[r2SCAN] SrAg2GaF8 (P2/m): atomic volume = 14.2 Å3/atom
[r2SCAN] MgRuSn (P4/nmm): interband contribution to ε2 at 0.5 eV = 14, interband contribution to ε2 at 0.75 eV = 17, interband contribution to ε2 at 1 eV = 27, interband contribution to ε2 at 1.25 eV = 41, interband contribution to ε2 at 1.5 eV = 25, interband contribution to ε2 at 2 eV = 16